formula; case; theory; remark; relative energy with respect to the wurtzite phase [meV per formula unit]
AlN with dual cation substitution by Be (8.33%) and Hf (8.33%) in the layered-hexagonal (h-BN-type) phase, layers held planar; fully relaxed Al40Be4Hf4N48 supercell, one special quasi-random structure; DFT-LDA; not checked against measurements; 140.3
rock salt Zn0.67Mg0.33O with Sr on 4.17% of the cation sites; stress-free, one quasi-random Zn30Mg16Sr2O48 cell; DFT-LDA; the same calculation in r2SCAN+rVV10 missed its lab check; 62.3
zinc blende AlN with Ti on 8.33% of the cation sites and C on 8.33% of the anion sites; stress-free, one quasi-random Al44Ti4C4N44 cell; DFT-LDA; not checked against measurements; 46.5
rock salt Zn0.67Mg0.33O with Se on 8.33% of the anion sites; fully relaxed Zn32Mg16O44Se4 supercell, one special quasi-random structure; r2SCAN+rVV10; this method missed its lab check; 139.6
rock salt GaN with Zn on 4.17% of the cation sites and Sn on 4.17% of the cation sites; stress-free, one quasi-random Ga44Zn2Sn2N48 cell; HSE06 on r2SCAN+rVV10 geometries; the same calculation in r2SCAN+rVV10 missed its lab check; 911.8